| crystal | symmetry | system | functional | remark | isotropic hyperfine parameter a for ³³S [MHz] | dipolar part T of the ³³S hyperfine tensor (A∥ = A_iso + 2T) [MHz] |
|---|---|---|---|---|---|---|
| baddeleyite-type HfO2 | - | S at the O position neighboring S at the O position, charge -1, spin 1/2, on the O site with 3 Hf at a mean 2.08 Å and the O site with 3 Hf at a mean 2.08 Å, about C1 symmetry, nucleus: S with 4 Hf at 2.43 to 2.89 Å and 4 O at 2.65 to 2.74 Å, part of the defect, 2.45 Å from the atom with the most spin | DD-PBE0 on HSE06 geometries | the isotropic part lacks core polarization | -1.41 | 0.23 |
| 4H-CSi | - | S at the C position neighboring Be at the Si position, 4H polytype, charge +1, spin 1/2, on the hexagonal site of Si and the quasi-cubic site of C, about C1 symmetry, nucleus: S with 1 Be at 2.09 Å and 3 Si at 2.17 to 2.19 Å, part of the defect, 3.08 Å from the atom with the most spin | PBEsol on HSE06 geometries | the isotropic part lacks core polarization | 1.62 | 2.52 |
| β-Ga2O3 | - | vacant Ga site neighboring S at the O position, charge 0, spin 1/2, on the Ga site with 4 O at a mean 1.84 Å and the O site with 3 Ga at a mean 1.87 Å, about C1 symmetry, nucleus: S with 1 O at 1.60 Å and 1 Ga at 2.30 Å, part of the defect and with the most spin | HSE06 | a lower, rearranged state exists; the isotropic part lacks core polarization | 120 | 62.5 |
| ordered Hf0.5Zr0.5O2 | Pc | S at the O position, polar orthorhombic phase, Hf and Zr in alternate (001) planes, charge +3, spin 1/2, on the O site with 2 Hf and 1 Zr at a mean 2.11 Å, about C1 symmetry, nucleus: S with 1 O at 1.64 Å, 1 Zr at 2.46 Å and 3 Hf at 2.51 to 3.03 Å, part of the defect and with the most spin | r²SCAN on HSE06 geometries | this charge is never the stable one; the isotropic part lacks core polarization | 127 | 45.5 |